{"formula": "orthorhombic Hf1 O4 Sn1(010)", "sg": "Pnc2", "case": "7.3 Å film", "xc": "r²SCAN", "electron affinity [eV]": 5.06}
{"formula": "orthorhombic Cl1 N1 Zn2(010)", "sg": "Pna21", "case": "10.9 Å film", "xc": "GGA-PBEsol", "electron affinity [eV]": 4.15}
{"formula": "N2 O1 Si2", "case": "(110) slab, about 9 Å thick, with Sb for the outermost N", "xc": "PW91", "electron affinity [eV]": 4.14}
{"formula": "hexagonal Ga2 S1 Se1", "sg": "P63mc", "case": "2D slab, 2 layers", "xc": "PBE+D3(BJ)", "remark": "doubtful", "electron affinity [eV]": 4.28}